Computed values

SiO2(0001) (α-quartz, 9.7 geminal SiOH/nm²), etch step (*O)SiF3 + F2(g) → *OF + SiF4(g) (F2 breaking the last Si-O back bond; once the site has reacted with 1 HF), 1.44 nm² cell | r2SCAN+rVV10 | post-reaction outward dipole of the simulation cell minus that of the pre-reaction surface (any gas-phase product excluded) 0.04 e Å